SiH2Cl2 on bare beta-Ga2O3(010), coverage 0.73 per nm², reacted: split into SiH2 (on O) and 2 × Cl (on Ga), 2 Si-Cl bonds opened | RPBE-D3//r2SCAN+rVV10 (remark: not checked against measurements; the surface is metastable, as it has a lower form; other products may be lower) | reaction energy for chemisorption from the gas, with reaction at the surface (negative = exothermic) -3.38 eV